## gaseous CoCp(CO)(thf)⁺, doublet, cation of: carbonyl(cyclopentadienyl)(tetrahydrofuran)cobalt
ωB97M-V//ωB97X-D3(BJ) results
electronic energy of the quartet relative to the doublet: 0.37 eV

## hydroxylated monoclinic HfO2(-111), with 2.3 terminal OH and 2.3 bridging OH per nm², reaction O-H* + O-Mg(C5H5)* → (O)2Mg* + CpH (later ligand exchange; following O-H* + MgCp2 → O-Mg(C5H5)* + CpH; the grafted Mg is bonded to two O and one OH of the surface), simulation cell of area 1.31 nm²
r2SCAN+rVV10 results
zero-point correction to the activation barrier: -0.07 eV
zero-point correction to the reaction energy (to the separated products): -0.01 eV

## pristine anatase TiO2(101), C atom (bonded to O and Mo; one of 6 alike) of intact adsorbed Mo(CO)6, adsorbed at an areal density of 0.86/nm²
r2SCAN ΔSCF on r2SCAN+rVV10 geometries results
remark: its lab check passed, but had no case like this
core-level C 1s binding energy (from the vacuum level of the adsorbate-free surface, calibrated to one measured line): 293.22 eV

## amorphous SiO2 with 4.1 OH per nm², band of the Si-O stretch of OH bonded to Si (mixed with the motion of the slab's own bonds; the 3rd highest in wavenumber of 3 such; one mode per cell) at the reacting site after the step O-H* + HfCl4 → O-HfCl3* + HCl, 1.5 nm² cell
r2SCAN+rVV10 results
remark: such values missed their lab check in r2SCAN+rVV10; one small patch, and a learned potential made the glass; the product may have lower forms
harmonic wavenumber: 933 cm-1
harmonic wavenumber with D in place of H: 916 cm-1

## amorphous oxide of Ga and Zn in the atomic ratio 1:5, O atom (bonded to 1 Ga and 3 Zn; 3.87 Å from the defect) at an O vacancy (charge +2; the missing O was bonded to 4 Zn; nearest metals Zn at 1.9 Å, Zn at 2.0 Å, Zn at 2.3 Å, Zn at 2.4 Å and Ga at 2.9 Å)
HSE06 on r2SCAN geometries results
remark: such values missed their lab check; a learned potential made the glass
quadrupole coupling C_Q of ¹⁷O: 3.34 MHz

## tungsten (W) (No. 229), surface step with line direction [010] on the (100) plane, obtained from the unreconstructed stepped (701) surface with single-layer steps and 11.1 Å terraces
DFT (PBEsol) results
remark: the same calculation in r2SCAN+rVV10 missed its lab check; not converged with the slab's thickness or the k-mesh; the unreconstructed terrace may be unstable against steps
step formation energy per period: -51 meV
step formation energy per length: -16.3 meV/Å

## interstitial N near the interface of SiO2 on Si(001) (model 2), 1.3 Å into the Si from interface 1, bonded to 3 Si at charge +1, bonded to 3 Si at charge -1
HSE06 hybrid DFT results
remark: one site in one model; a metastable level; includes a wider rearrangement of the stack; the defect moves or rebonds away from this site; this method missed its lab check
vertical level above valence band of Si (charge 0 to -1): 1.16 eV
relaxation energy after the vertical transition (charge 0 to -1): 0.35 eV
vertical level above valence band of Si (charge -1 to 0): 0.51 eV
relaxation energy after the vertical transition (charge -1 to 0): 0.30 eV
mass-weighted displacement ΔQ between the charge states (0/-1): 3.0 amu^½ Å

## rhenium (Re) (No. 194), freestanding 0.72 nm (10-10) film, 6 atomic layers, both surfaces Re-terminated and cleaved 0.80 Å above the next layer, T = 300 K, transport along [1-210]
PBEsol + non-self-consistent spin-orbit coupling on rescaled r2SCAN geometries results
remark: not checked against measurements
ballistic conductance per width (Fermi level shifted by -0.2 eV): 12.2 G₀/nm
ballistic conductance per width (Fermi level shifted by -0.1 eV): 11.5 G₀/nm
ballistic conductance per width (Fermi level shifted by +0.1 eV): 10.5 G₀/nm
ballistic conductance per width (Fermi level shifted by +0.2 eV): 11.0 G₀/nm

## substitutional Mo at the Σ5(310)[001] symmetric tilt grain boundary in fcc Cu, Mo at one atom per 0.20 nm² of GB, loading along the GB normal at 0 K, no Poisson relaxation, 40-site bicrystal cell, narrowest dimension 3.6 Å, GB separation 12 Å, strain from clean bicrystal length L0, σ > 0 in tension
RPBE results
remark: not fully relaxed
normal stress (at 21.75% strain): 11.5 GPa
normal stress (at 22.5% strain): 11.6 GPa
normal stress (at 24% strain): 11.5 GPa

## Al substituting for Ti at the (101) twin boundary in C54 TiSi2, 1.24 solute atoms per nm², with a the shortest axis and c the longest
DFT (PBEsol) results
remark: not checked against measurements
segregation energy from the same sort of site in bulk TiSi2 (negative if bound) (most stable site): -0.21 eV

## subsurface O interstitial at the Si-terminated ZrSi2(021) surface, axes c < a < b, the most weakly bound atom of an adsorbed layer of 4.9 O atoms/nm² (3 per cell), with the others left on the surface, most stable site 2.58 to 5.16 Å deep
BEEF-vdW on rescaled rev-vdW-DF2 geometries results
remark: the same calculation in rev-vdW-DF2 missed its lab check on pure metals
energy relative to O on the surface: 1.90 eV

## the reaction CHC(CF3)(O)O* → CF3C(O)O* + CH* on Ir(100)
harmonic transition-state theory on RPBE//rev-vdW-DF2 results
log10 of the forward rate constant in s⁻¹ (200 °C): 9.1
log10 of the forward rate constant in s⁻¹ (300 °C): 9.9
log10 of the forward rate constant in s⁻¹ (400 °C): 10.5
log10 of the backward rate constant in s⁻¹ (300 °C, per site at unit coverages): -5.0

## amorphous oxide of Ga and Zn in the atomic ratio 1:2, Zn atom (bonded to 4 O; 3.99 Å from the defect) at an O vacancy holding two H (charge +2; as one H on metal and a hydroxyl; the missing O was bonded to 1 Ga and 3 Zn; nearest metals Ga at 1.7 Å, Zn at 2.3 Å, Zn at 2.8 Å, Zn at 3.0 Å and Zn at 3.4 Å)
LAK on r2SCAN geometries results
remark: such values missed their lab check; a learned potential made the glass
quadrupole coupling C_Q of ⁶⁷Zn: -7.0 MHz

## RuO2 adsorbed on RuAl(110) exposing both Al and Ru atoms
detailed balance with unit sticking on r2SCAN+rVV10//rev-vdW-DF2 results
remark: the same calculation in rev-vdW-DF2 missed its lab check on binding energies; the slab's lower magnetic state isn't used
log10 of the desorption rate constant in s⁻¹ (200 °C): -42.3
log10 of the desorption rate constant in s⁻¹ (300 °C): -31.8
log10 of the desorption rate constant in s⁻¹ (400 °C): -24.5

## hydroxyl-terminated α-Al2O3(0001) (bridging OH, 15.3 nm⁻²), ordered monolayer of the silanetriol C6H3F5O3Si (O-H* + R-Si(OH)3 → O-Si(OH)2R* + H2O, R = pentafluorophenyl), grafting density 2.56 molecules/nm², 1 per simulation cell
optB88-vdW on rev-vdW-DF2 geometries results
remark: this kind of calculation missed its lab check; such changes were mostly too negative; the silanes aren't cross-linked
change in work function on coating (the step in the vacuum level, with no band bending): 2.13 eV

## amorphous oxide of In and Zn in the atomic ratio 2:1, O atom (neighbours Zn at 1.98 Å (which has 4 O), In at 2.10 Å (6 O), Zn at 2.11 Å (5 O), In at 2.15 Å (7 O)), quenched structure 4, no defects
HSE06 ΔSCF on r2SCAN geometries results
remark: not checked against measurements; a learned potential made the glass
core-level O 1s binding-energy shift (relative to its element's mean in the defect-free film): -0.25 eV